diffusion Monte Carlo on cohesion (with LDA's fixed nodes, against r2SCAN+rVV10) gives SbB3O6 (C2, no. 5) a correction by diffusion Monte Carlo to the cohesive energy of -0.12 eV per atom.

diffusion Monte Carlo on cohesion (with LDA's fixed nodes, against r2SCAN+rVV10) gives K6MgTe4 (P63mc) a correction by diffusion Monte Carlo to the cohesive energy of -0.04 eV per atom.

diffusion Monte Carlo on cohesion (with LDA's fixed nodes, against r2SCAN) gives Sc2Se3 (Fddd) a correction by diffusion Monte Carlo to the cohesive energy of -0.07 eV per atom.

diffusion Monte Carlo on cohesion (with LDA's fixed nodes, against r2SCAN+rVV10) predicts that SbAsTeSe2 (R3m, no. 160) has a correction by diffusion Monte Carlo to the cohesive energy of -0.21 eV per atom.

diffusion Monte Carlo on cohesion (with LDA's fixed nodes, against r2SCAN) predicts that SiI2Cl (C2/m, no. 12) has a correction by diffusion Monte Carlo to the cohesive energy of 0.05 eV per atom.

diffusion Monte Carlo on cohesion (with LDA's fixed nodes, against r2SCAN) predicts that palmierite-type Ba3P2O8 has a correction by diffusion Monte Carlo to the cohesive energy of -0.09 eV per atom.

diffusion Monte Carlo on cohesion (with LDA's fixed nodes, against r2SCAN+rVV10) gives BaSeF (Cmce, no. 64) a correction by diffusion Monte Carlo to the cohesive energy of -0.20 eV per atom.

diffusion Monte Carlo on cohesion (with LDA's fixed nodes, against r2SCAN) predicts that beta-K2SO4-type Ba2SiO4 has a correction by diffusion Monte Carlo to the cohesive energy of 0.02 eV per atom.

diffusion Monte Carlo on cohesion (with LDA's fixed nodes, against r2SCAN+rVV10) gives Mg3SbN (Pm-3m, no. 221) a correction by diffusion Monte Carlo to the cohesive energy of -0.28 eV per atom.

diffusion Monte Carlo on cohesion (with LDA's fixed nodes, against r2SCAN) gives Si-wadeite (K2Si4O9) a correction by diffusion Monte Carlo to the cohesive energy of 0.01 eV per atom.

diffusion Monte Carlo on cohesion (with LDA's fixed nodes, against r2SCAN) predicts that K2Te (Fm-3m) has a correction by diffusion Monte Carlo to the cohesive energy of 0.11 eV per atom.

diffusion Monte Carlo on cohesion (with LDA's fixed nodes, against r2SCAN) gives β-K2SO4-type Cs2SeO4 a correction by diffusion Monte Carlo to the cohesive energy of 0.01 eV per atom.

diffusion Monte Carlo on cohesion (with LDA's fixed nodes, against r2SCAN+rVV10) predicts that CsS4 (Pbcm) has a correction by diffusion Monte Carlo to the cohesive energy of -0.23 eV per atom.

diffusion Monte Carlo on cohesion (with LDA's fixed nodes, against r2SCAN) gives SrRbCl3 (R-3, no. 148) a correction by diffusion Monte Carlo to the cohesive energy of 0.02 eV per atom.

diffusion Monte Carlo on cohesion (with LDA's fixed nodes, against r2SCAN) gives MgB2C2 (Pnnm, no. 58) a correction by diffusion Monte Carlo to the cohesive energy of -0.13 eV per atom.

diffusion Monte Carlo on cohesion (with LDA's fixed nodes, against r2SCAN) gives rock-salt ZnO (Fm-3m, no. 225) a correction by diffusion Monte Carlo to the cohesive energy of 0.00 eV per atom.

diffusion Monte Carlo on cohesion (with LDA's fixed nodes, against r2SCAN+rVV10) gives Be2TeSe (I-42d) a correction by diffusion Monte Carlo to the cohesive energy of -0.23 eV per atom.

diffusion Monte Carlo on cohesion (with LDA's fixed nodes, against r2SCAN) gives Ba5OS4 (I4) a correction by diffusion Monte Carlo to the cohesive energy of -0.04 eV per atom.

diffusion Monte Carlo on cohesion (with LDA's fixed nodes, against r2SCAN) gives alpha-Al2O3 (R-3c) a correction by diffusion Monte Carlo to the cohesive energy of 0.01 eV per atom.

diffusion Monte Carlo on cohesion (with LDA's fixed nodes, against r2SCAN) gives Al2Sr3N4 (Pnna, no. 52) a correction by diffusion Monte Carlo to the cohesive energy of -0.06 eV per atom.

diffusion Monte Carlo on cohesion (with LDA's fixed nodes, against r2SCAN) gives rock-salt MgO a correction by diffusion Monte Carlo to the cohesive energy of -0.12 eV per atom.

diffusion Monte Carlo on cohesion (with LDA's fixed nodes, against r2SCAN) gives Mg2Si2As3P (C2, no. 5) a correction by diffusion Monte Carlo to the cohesive energy of -0.02 eV per atom.

diffusion Monte Carlo on cohesion (with LDA's fixed nodes, against r2SCAN) gives NaBaBO3 (C2/m) a correction by diffusion Monte Carlo to the cohesive energy of -0.05 eV per atom.

diffusion Monte Carlo on cohesion (with LDA's fixed nodes, against r2SCAN) gives Cs2B12I12 (R-3, no. 148) a correction by diffusion Monte Carlo to the cohesive energy of -0.04 eV per atom.